Simulation summary

compound, case, method, remark, result
α-In₂Se₃-type Ga₂Se₃ monolayer, "lowest form kept from a search in a 1×2 cell, on the polar form's lattice, space group Pm", r2SCAN+rVV10, "not checked against measurements; only roughly relaxed, and may have returned to the polar or another known form", energy relative to the polar form 7.00 meV per 5-atom cell; magnitude of the electrostatic potential step across it 1.120 V; thickness between its outer atomic planes 7.22 Å
the gas-phase reaction InEt2 → InEt + Et, -, a collision-limit estimate on ωB97M(2)//PBE0-D3(BJ), not checked against measurements, log10 of an upper bound on the high-pressure rate constant in s⁻¹ (200 °C) 8.1; log10 of an upper bound on the high-pressure rate constant in s⁻¹ (300 °C) 10.0; log10 of an upper bound on the high-pressure rate constant in s⁻¹ (400 °C) 11.3